Computed values

| Formula | Space group | Theory | Band gap E_g including spin-orbit coupling (r2SCAN) [eV] |
|---|---|---|---|
| sodium iridium chloride NaIrCl4 | C2/m, monoclinic | r2SCAN + spin-orbit coupling | 1.72 |